Computed values

Q: What does ωB97X-D3(BJ) give for gaseous CoCl3⁻ (quartet, anion of: cobalt trichloride)?
A: The Co Hirshfeld charge is 0.25 e, the Hirshfeld charge q(Cl) per atom is -0.42 e, the Hirshfeld spin density on Co is 2.69 and the unpaired spin population on each chlorine from Hirshfeld analysis is 0.10.

Q: What does PBEsol + dilute-defect thermodynamics give for a native Ca interstitial in CaAl$_{2}$ (Fd$\bar{3}$m) (displacing one Al atom from its lattice site) (remark: not checked against measurements)?
A: The effective energy of formation of the defect at low temperature, stoichiometric crystal is 4.08 eV.

Q: What does HSE06 give for a Hf atom occupying a Mo lattice site in 2H-molybdenum(IV) telluride (P6$_{3}$/mmc) (atoms exchanged with reservoirs of the pure elements) (remark: a hybrid suits this metal reservoir poorly; not checked against measurements)?
A: The E$_{form}$ (E$_{F}$ at midgap) is -1.12 eV, the most stable charge state with the Fermi level at midgap is -1 e, the formation energy in the 0 charge state with the Fermi level at the valence band maximum is -0.84 eV, the formation energy in the -1 charge state with the Fermi level at the valence band maximum is -0.52 eV and the formation energy in the -2 charge state with the Fermi level at the valence band maximum is 0.17 eV.

Q: What does PBE0-D3(BJ)//ωB97X-D3(BJ) give for the Cl-loss channel forming RuCl2⁻ in DEA to gaseous RuCl3 (remark: not checked against measurements)?
A: The 0 K thermochemical limit for the reaction is -0.03 eV.

Task: estimate the ωB97X-D3(BJ) result for gaseous RuH2F⁻ (triplet, anion of: fluorodihydridoruthenium).
Answer: Ru–H interatomic distance (central atom to ligand) 1.605 Å, Ru–F distance 2.024 Å, min ∠F-Ru-H 144 deg, largest F–Ru–H bond angle 145 deg and H-Ru-H bond angle 71 deg

Q: What does r²SCAN give for Si migration by the vacancy mechanism in ZrN (Fm-3m) (on Zr's site, paired with a vacancy of Zr)?
A: The Bader charge on Si at the saddle point is 3.07 e, the Si magnetic moment at the saddle point is 0.0 μ_B, the V$_{rel}$ (saddle point) is -0.1 Å3 and the shortest Si-N interatomic distance at the saddle point is 1.73 Å.

Task: estimate the PBE0-D3(BJ) result for gaseous Co(EtCp)2 (remark: a ground state's spin is unsure).
Answer: molecular dipole 0.59 D, energy of the highest occupied molecular orbital -4.26 eV, calculated energy difference between the LUMO and the HOMO 3.22 eV, zero-point vibrational energy (ZPVE) 736.6 kJ/mol, absolute entropy at 298 K (standard state) 504 J/(mol K) and harmonic frequency of the mode with the highest IR intensity 809 cm^-1

Task: estimate the r2SCAN-D4//ωB97X-D3(BJ) result for gaseous EtCp (name: ethylcyclopentadienyl radical) (remark: a ground state's spin is unsure).
Answer: AIE 7.76 eV

Task: estimate the r2SCAN-D4//ωB97X-D3(BJ) result for the gas-phase dissociative ionization e⁻ + WF6(NHMe2) → WF5(NHMe2)⁺ + F + 2 e⁻ (remark: not checked against measurements).
Answer: 0 K thermochemical limit for the reaction 11.83 eV

Q: What does RPBE give for Si at an Al site of the [001] Σ5 (310) symmetric tilt grain boundary in θ-CuAl$_{2}$ (solute coverage of one atom per 0.91 nm²) (remark: not checked against measurements)?
A: The change in Griffith work of interfacial separation per solute atom (Rice-Wang, negative if embrittling), solute kept at the site where cleavage finds it is -0.04 eV.

Task: estimate the PBE0-D3(BJ) result for gaseous AsMe2(NEt2).
Answer: shortest center-to-ligand As-C distance 1.957 Å, largest As-C separation between central As and a ligand C 1.970 Å, d(As-N), centre to ligand 1.855 Å, intrinsic atomic orbital (IAO) charge of the central As atom 0.68 e and Bader partial charge on the As centre 1.11 e

Q: What does HSE06 give for a N vacancy in gallium mononitride (most stable configuration of each charge state) (remark: not checked against measurements)?
A: The charge-state transition level (+1/+3) referenced to the VBM is 0.37 eV, the pressure dependence of the (+3/+1) level above E$_{V}$, d(E$_{T}$ − E$_{V}$)/dP is -41 meV/GPa and the d[E$_{C}$ − ε(+3/+1)]/dP is 79 meV/GPa.

Q: What does ωB97M-V/SMD//B3LYP-D4 give for the aqueous cleavage of the Si-H bond of Si(OSiH3)3-H (a cluster model of silicon's native oxide) by HF with acetic acid (3 additional explicit water molecules, 1 M preassociated etchant, associative pathway) (remark: this method missed its lab check)?
A: The free energy of the pre-reaction complex with respect to the isolated reactants at 25 °C is 36.0 kJ/mol, the ΔG$_{TS1}$ relative to the sum of the isolated reactants (Si–F bond making, T = 25 °C) is 63.1 kJ/mol, the ΔG$_{IM}$ relative to the sum of the isolated reactants (adduct intermediate, T = 25 °C) is 47.2 kJ/mol, the G(TS2) − G(separated reactants) for the Si–H bond-breaking and H-transfer step at 25 °C is 80.9 kJ/mol and the free energy of the product complex with respect to the isolated reactants at 25 °C is -70.8 kJ/mol.

Task: estimate the RPBE//rev-vdW-DF2 result for the reaction Ru(chd)(CO)* → Ru(CO)* + chd* on Ru(10-11) (chd: 1,3-cyclohexadiene) (remark: close to its periodic image, so may depend on the cell's size; the barrier may be too low, as DFT didn't follow the whole path; DFT didn't follow the whole path).
Answer: energy barrier for the surface reaction from the adsorbed initial state 1.19 eV

Task: estimate the LC-ωPBE-D3(BJ)/SMD//B3LYP-D4 result for the Al–O bond-breaking reaction of the Al$_{2}$O$_{3}$ model cluster Al(OH)$_{2}$(H$_{2}$O)-OAl(OH)$_{2}$(H$_{2}$O) with AcOH in water (extra explicit waters: 3, etchant: 1 M, path: new group binds to the metal first) (remark: this method missed its lab check; includes the metal's uptake of water; the metal may hold too few waters; forms with a further bridge, which can be much lower, were left out).
Answer: free energy of the pre-reaction complex with respect to the isolated reactants at 25 °C -6.9 kJ/mol, G$_{rel}$ of the Al–O bond-forming, H-transfer transition state TS1 (25 °C, zero at separated reactants) 18.6 kJ/mol, ΔG(separated reactants → intermediate) at 25 °C, with the bond still intact and a new ligand other than water on the metal -31.6 kJ/mol, Gibbs free energy change ΔG on going from the separated reactants to the second TS (Al–O scission) at 25 °C 23.8 kJ/mol and free energy of the product complex with respect to the isolated reactants at 25 °C -5.2 kJ/mol

Task: estimate the scalar-relativistic r2SCAN result for a free pair of neutral magnesium and krypton atoms (putative electronic ground state).
Answer: highest occupied molecular orbital energy at a separation of 3 Å -4.41 eV, highest occupied molecular orbital energy at a separation of 3.25 Å -4.56 eV, highest occupied molecular orbital energy at a separation of 3.5 Å -4.66 eV and highest occupied molecular orbital energy at a separation of 3.75 Å -4.72 eV